Within r²SCAN+rVV10, bare Cu(100) following hydrogen adsorption, 11.8 × 10¹⁴ cm⁻² H added (1.01 nm² surface cell) is found to have an average Bader charge on added H atoms coordinated to 3 Cu of -0.32 e and an average H-Cu distance for added H with 3 bonded Cu neighbors of 1.739 Å.
a rearranged form of bare β-Si3N4(0001), after replacing 2 N by 3 O at 4.0 places per nm² (1.50 nm² surface cell) was studied in r²SCAN+rVV10 (remark: a rebuilt layer, which a real surface needn't reach), where its average Bader charge on added O atoms coordinated to 2 Si equals -1.66 e and its average O-Si distance for added O with 2 bonded Si neighbors equals 1.642 Å.
Within r²SCAN+rVV10, initially clean m-HfO₂(1̄11) with an adsorbed HF density of 0.8 × 10¹⁴ cm⁻² (1.31 nm² surface cell) (remark: a rebuilt layer, which a real surface needn't reach) is found to have an average Bader charge on added F atoms coordinated to 2 Hf of -0.78 e and an average F-Hf distance for added F with 2 bonded Hf neighbors of 2.151 Å.
Within r²SCAN+rVV10, bare Al(100) following hydrogen adsorption, 25.1 × 10¹⁴ cm⁻² H added (1.27 nm² surface cell) (remark: a rebuilt layer, which a real surface needn't reach) is found to have an average Bader charge on added H atoms coordinated to 2 Al of -0.82 e and an average H-Al distance for added H with 2 bonded Al neighbors of 1.735 Å.
the hydroxyl-covered (111) facet of bixbyite-structured In₂O₃ carrying 3.4 bridged OH groups per square nanometer, after taking up 4.5 HCl per square nanometer (1.78 nm² surface cell) was studied in r²SCAN+rVV10 (remark: a rebuilt layer, which a real surface needn't reach), where its average Bader charge on added Cl atoms coordinated to 1 In equals -0.66 e and its average Cl-In distance for added Cl with 1 bonded In neighbors equals 2.473 Å.
initially clean amorphous Al₂O₃ after adsorption of 2.7 HF/nm² (1.11 nm² surface cell) was studied in r²SCAN+rVV10 (remark: a rebuilt layer, which a real surface needn't reach; one patch of a glass that a learned potential made), where its average Bader charge on added H atoms coordinated to 1 O equals 0.62 e and its average H-O distance for added H with 1 bonded O neighbors equals 0.965 Å.
Within r²SCAN+rVV10, Cl-covered Ge(100) at 3.1 Cl atoms/nm², starting from the clean p(2×2) buckled-dimer surface (1.28 nm² surface cell) is found to have an average Bader charge on added Cl atoms coordinated to 1 Ge of -0.54 e and an average Cl-Ge distance for added Cl with 1 bonded Ge neighbors of 2.168 Å.
bare W(110) following oxygen adsorption, 7.1 × 10¹⁴ cm⁻² O added (0.85 nm² surface cell) was studied in r²SCAN+rVV10, where its average Bader charge on added O atoms coordinated to 3 W equals -1.14 e and its average O-W distance for added O with 3 bonded W neighbors equals 2.050 Å.
Within r²SCAN+rVV10, a rearranged, otherwise clean β-Ga₂O₃(010) slab with HCl adsorbed at an areal density of 5.1 nm⁻² (1.37 nm² surface cell) (remark: a rebuilt layer, which a real surface needn't reach) is found to have an average Bader charge on added Cl atoms coordinated to 1 Ga of -0.62 e and an average Cl-Ga distance for added Cl with 1 bonded Ga neighbors of 2.197 Å.
hydroxylated bixbyite Y2O3(111), with 3.1 bridging OH per nm², after adsorbing 2.1 HF per nm² (1.94 nm² cell) was studied in r²SCAN+rVV10, where its avg. Bader charge of added F (bonded to 4 Y, ≥1 of them > 0.6 Å above it) equals -0.84 e and its ⟨d(F–Y)⟩ for added F with 4-fold Y coordination and at least one bonded Y more than 0.6 Å above it equals 2.362 Å.
initially bare cubic TaN(100), after replacing 1.3 N per nm² by O (0.77 nm² surface cell) was studied in r²SCAN+rVV10 (remark: a rebuilt layer, which a real surface needn't reach; r2SCAN+rVV10's magnetism here may be an artefact; the starting surface has a lower form), where its average Bader charge on added O atoms coordinated to 1 Ta equals -0.99 e and its average O-Ta distance for added O with 1 bonded Ta neighbors equals 1.722 Å.
the initially clean, siloxane-terminated α-quartz SiO₂(0001) surface after adsorption of 0.7 HBr molecules per nm² (1.44 nm² surface cell) was studied in r²SCAN+rVV10 (remark: a rebuilt layer, which a real surface needn't reach), where its average Bader charge on added Br atoms coordinated to 1 Si equals -0.72 e and its average Br-Si distance for added Br with 1 bonded Si neighbors equals 2.172 Å.
Within r²SCAN+rVV10, N-adsorbed NiAl(110) (θ = 17.3 N/nm², initially adsorbate-free surface) (0.92 nm² surface cell) (remark: a rebuilt layer, which a real surface needn't reach) is found to have a mean Bader charge (added N bonded to 3 Al and 2 Ni, with at least one of those over 0.6 Å above it) of -1.97 e, a mean N-Ni bond length (added N bonded to 3 Al and 2 Ni, with at least one of those over 0.6 Å above it) of 1.920 Å and a mean N-Al bond length (added N bonded to 3 Al and 2 Ni, with at least one of those over 0.6 Å above it) of 1.967 Å.
Within r²SCAN+rVV10, TiO₂(110) (rutile, initially clean) + 7.8 HF(ads) per nm² (1.15 nm² surface cell) (remark: a rebuilt layer, which a real surface needn't reach; sensitive to the slab's thickness) is found to have an average Bader charge on added F atoms coordinated to 1 Ti of -0.70 e and an average F-Ti distance for added F with 1 bonded Ti neighbors of 1.893 Å.
the Ru(0001) slab with a (2×2) O_hcp adlayer at ¼ ML and 23.8 added F adatoms per nm² (1.01 nm² surface cell) was studied in r²SCAN+rVV10 (remark: a rebuilt layer, which a real surface needn't reach), where its avg. Bader charge of added F (bonded to 2 Ru, ≥1 of them > 0.6 Å above it) equals -0.63 e and its ⟨d(F–Ru)⟩ for added F with 2-fold Ru coordination and at least one bonded Ru more than 0.6 Å above it equals 2.026 Å.
Si(111), with one Cl on each top Si atom, after adsorbing 10.4 Cl per nm² (1.15 nm² cell) was studied in r²SCAN+rVV10 (remark: a rebuilt layer, which a real surface needn't reach), where its average Bader charge on added Cl atoms coordinated to 1 Si equals -0.76 e and its average Cl-Si distance for added Cl with 1 bonded Si neighbors equals 2.060 Å.
initially bare diamond(100), with symmetric dimers (2×1), after adsorbing 4.0 F per nm² (1.01 nm² cell) was studied in r²SCAN+rVV10 (remark: r2SCAN+rVV10's magnetism here may be an artefact), where its average Bader charge on added F atoms coordinated to 1 C equals -0.67 e and its average F-C distance for added F with 1 bonded C neighbors equals 1.363 Å.
Within r²SCAN+rVV10, initially bare InP(110), after adsorbing 16.3 F per nm² (1.47 nm² cell) (remark: a rebuilt layer, which a real surface needn't reach) is found to have an average Bader charge on added F atoms coordinated to 1 P of -0.81 e and an average F-P distance for added F with 1 bonded P neighbors of 1.563 Å.
a rearranged configuration of the OH-covered amorphous InGaZnO₄ surface after exchange of 6.9 OH groups per nm² for Br (1.16 nm² surface cell) was studied in r²SCAN+rVV10 (remark: a rebuilt layer, which a real surface needn't reach; one patch of a glass that a learned potential made), where its mean Bader charge (added Br bonded to 1 Ga and 1 Zn) equals -0.51 e, its mean Br-Zn bond length (added Br bonded to 1 Ga and 1 Zn) equals 2.473 Å and its mean Br-Ga bond length (added Br bonded to 1 Ga and 1 Zn) equals 2.474 Å.
hydroxylated wurtzite ZnO(0001) (5.6 bridging OH nm⁻²) after F substitution of 5.5 OH nm⁻² (1.08 nm² surface cell) was studied in r²SCAN+rVV10 (remark: the polar slab has an unscreened field), where its average Bader charge on added F atoms coordinated to 3 Zn equals -0.78 e and its average F-Zn distance for added F with 3 bonded Zn neighbors equals 2.141 Å.
MgO(111) (hydroxylated, initial bridging OH: 13.1 nm⁻², HF adsorbed: 2.2 nm⁻²) (0.92 nm² surface cell) was studied in r²SCAN+rVV10 (remark: a rebuilt layer, which a real surface needn't reach), where its average Bader charge on added F atoms coordinated to 3 Mg equals -0.92 e and its average F-Mg distance for added F with 3 bonded Mg neighbors equals 2.018 Å.
initially bare AlN(10-10), after adsorbing 2.2 HF per nm² (0.93 nm² cell) was studied in r²SCAN+rVV10, where its average Bader charge on added H atoms coordinated to 1 N equals 0.41 e and its average H-N distance for added H with 1 bonded N neighbors equals 1.025 Å.
HF/hydroxylated m-ZrO₂(1̄11), θ(HF) = 3.0 nm⁻², bridging OH before adsorption 4.5 nm⁻² (1.33 nm² surface cell) was studied in r²SCAN+rVV10 (remark: a rebuilt layer, which a real surface needn't reach), where its average Bader charge on added F atoms coordinated to 1 Zr equals -0.77 e and its average F-Zr distance for added F with 1 bonded Zr neighbors equals 2.041 Å.
Within r²SCAN+rVV10, Br-adsorbed RuAl(110) (θ = 12.0 Br/nm², initially adsorbate-free surface) (1.00 nm² surface cell) (remark: a rebuilt layer, which a real surface needn't reach; r2SCAN+rVV10's magnetism here may be an artefact) is found to have a mean Bader charge (added Br bonded to 1 Al and 2 Ru) of -0.52 e, a mean Br-Ru bond length (added Br bonded to 1 Al and 2 Ru) of 2.603 Å and a mean Br-Al bond length (added Br bonded to 1 Al and 2 Ru) of 2.468 Å.